DFT results

PbSnSi<sub>6</sub> (R3m, no. 160), neutral Si-on-Sn antisite defect (SiSn), relative to the pure elements, supercell of 32 atoms | r2SCAN (remark: doubtful: it includes the strain energy of another functional's geometry) | defect formation energy -0.21 eV